compound	space group	method	bulk modulus B<sub>0</sub> [GPa]
Pt<sub>2</sub>NiCu	P-1, No. 2	EAM (force field)	201